Simulation summary

compound	space group	system	functional	remark	result
gaseous Sn(dmamp)	-	name: (1-dimethylamino-2-methyl-2-propoxo)tin	G0W0@ωB97X-D3(BJ)//ωB97X-D3(BJ)	not checked against measurements	negative of the energy of occupied level 25 relative to vacuum, counted from the highest, degenerate levels grouped 24.4 eV; negative of the energy of occupied level 26 relative to vacuum, counted from the highest, degenerate levels grouped 28.9 eV; negative of the energy of occupied level 27 relative to vacuum, counted from the highest, degenerate levels grouped 29.7 eV
2H-WSe2	P63/mmc	N on Se's site, net spin 1 μB at charge 0 and 0 μB at charge -1	HISS	such values missed their lab check	vertical photoluminescence energy for electron capture at charge 0 1.19 eV; vertical photoionization energy for electron emission from charge state -1 1.25 eV; vertical transition energy for radiative hole capture, initial charge state -1 0.28 eV; optical ionization energy (vertical) for hole detrapping from charge 0 0.35 eV
amorphous indium gallium zinc oxide with an atomic ratio of In:Ga:Zn = 4:1:1	-	In atom (bonded to 6 O; 3.95 Å from the defect) at an O vacancy (charge 0; the missing O was bonded to 3 In; nearest metals In at 1.5 Å, In at 2.3 Å, In at 2.8 Å, In at 3.8 Å and In at 3.9 Å)	r2SCAN	such values missed their lab check, which had only other elements; a learned potential made the glass; includes a lasting rearrangement of the glass	¹¹⁵In quadrupole coupling C_Q (eQV_zz/h) -96 MHz; EFG tensor asymmetry 0.64
polar orthorhombic ZrO$_{2}$ (space group Pca2_1) with 6.25% of the cations replaced by Ge and 6.25% by Ti	-	stress-free, one quasi-random Zr28Ge2Ti2O64 cell	r²SCAN+rVV10	the polar phase is strongly distorted; linear only in small fields	ε$_{r}$^S (static, mean) 33.8; ε$_{a}$ at fixed strain (static, long axis) 20.6; b-axis static k value at fixed strain 35.2; static dielectric constant along the polar c axis at fixed strain 45.7